When near-interface trivalent silicon (two Si back bonds, one O back bond), HfO2 on Si(001) (0.6 Å into the Si from interface 2, the lower (001) face of Si against HfO2, Fermi level at the VBM of Si, against H2 molecules) is calculated with r²SCAN (remark: one site in one model; not checked against measurements), the defect formation energy at charge +1, measured from the H-passivated configuration of the site is 1.27 eV, the defect formation energy at charge 0, measured from the H-passivated configuration of the site is 1.27 eV and the defect formation energy at charge -1, measured from the H-passivated configuration of the site is 2.02 eV. When a two-Si-backed N dangling-bond trap near the Si4O5N2-on-Si(001) interface (d = 3.7 Å into a-Si4O5N2 from interface 2, EF − EV(Si) = 0, H2-molecule chemical potential) is calculated with HISS (remark: one site in one model; not checked against measurements), the defect formation energy at charge 0, measured from the H-passivated configuration of the site is 2.93 eV and the defect formation energy at charge -1, measured from the H-passivated configuration of the site is 3.19 eV.